Compound & Symmetry & Case & Theory & Remark & E_vac − E_VBM [eV] \\
\hline
tetragonal Ga2Sr3O6(101) surface & I4/mmm, No. 139 & 11.3 Å film & PBEsol & - & 4.84 \\
monoclinic Bi2Sb2S3Te3 & Pm, No. 6 & freestanding sheet, 1 layer & r2SCAN+D3(BJ)+SOC & - & 5.36 \\
baryte (BaSO4) & - & (001) surface, 7.1 Å film & r2SCAN+D3(BJ) & - & 7.02 \\
Cd2Hg2STe3 & Cm & (010) surface, 6.7 Å film & r2SCAN & - & 5.44 \\
orthorhombic BiF3(110) surface & Cmcm, No. 63 & 13.7 Å film & HISS+SOC & - & 8.93 \\
tetragonal Cs5HF4(110) surface & I4/m, No. 87 & 13.4 Å film & optPBE-vdW & - & 3.34 \\
Ba4P2O & Cmce & (110) surface, 13.0 Å film & r2SCAN & - & 2.42 \\
trigonal Hf3S4Se2 & P31m, No. 157 & freestanding sheet, 2 layers & HSEsol & doubtful & 6.53 \\
monoclinic InSbSe & Pm, No. 6 & freestanding sheet, 2 layers & GAM & doubtful & 4.56 \\
In2PBi & I-42d & (110) surface, 4.5 Å film & r2SCAN+SOC & - & 4.83 \\
Bi4Sb2SeTe8 & - & freestanding sheet & HSE06 & - & 5.49 \\
CsIF6 & R-3 & (11-20) surface, 8.1 Å film & HSE06 & - & 8.45 \\
tetragonal Cs2TeI4(101) surface & I4/mmm, No. 139 & 19.3 Å film & WC & - & 4.85 \\
tetragonal PdSrTe(110) surface & I41md, No. 109 & 18.8 Å film & r2SCAN+rVV10 & - & 3.73 \\
trigonal Ti2CeO6(11-20) surface & P-31m, No. 162 & 5.1 Å film & r2SCAN & - & 7.16 \\
tetragonal MgLiFrTe2(100) surface & I-4m2, No. 119 & 13.9 Å film & r2SCAN+D3(BJ)-ATM & - & 4.75 \\
orthorhombic BiCuS2(100) surface & Fdd2, No. 43 & 3.8 Å film & LDA & - & 4.66 \\
monoclinic W2S2SeTe & Cm, No. 8 & freestanding sheet, 1 layer & r2SCAN & doubtful & 5.61 \\
orthorhombic VCsO3(010) surface & Pbcm, No. 57 & 12.1 Å film & HSEsol & - & 7.05 \\
trigonal PbCa2I6 & P-31m, No. 162 & freestanding sheet, 3 layers & r2SCAN+D3(BJ) & - & 6.62 \\
trigonal Bi2BaO6(10-11) surface & P-31m, No. 162 & 11.1 Å film & r2SCAN & - & 7.05 \\
tetragonal CrNa2KO4(100) surface & I-42m, No. 121 & 11.5 Å film & HISS & - & 6.52 \\
monoclinic Bi2RbCsS4(100) surface & C2, No. 5 & 19.6 Å film & mBEEF & - & 5.11 \\
Zn2Cd3S5 & - & film, in (100) orientation,, about 8 Å thick ({110} on the underlying cubic axes), with O for the outermost S & sX-LDA & - & 6.24 \\